Calculated properties

## Co$_{6}$Cu$_{2}$AgAl$_{6}$ (Fmmm, orthorhombic)
LDA results
density of states N(E) averaged over approximately E$_{F}$ ± 0.4 eV: 0.783 states/eV per atom
spin polarization around the Fermi energy: -47.60 %
maximum site-projected spin moment: 1.069 Bohr magnetons